Simulation summary

Crystal & Symmetry & Case & Method & Molecular CH$_{4}$ adsorption energy (DFT, r2SCAN) [eV] \\
\hline
TaHfZn$_{7}$O$_{4}$N$_{5}$ & Cc, monoclinic & (010) facet & DFT (r2SCAN) & -0.55 \\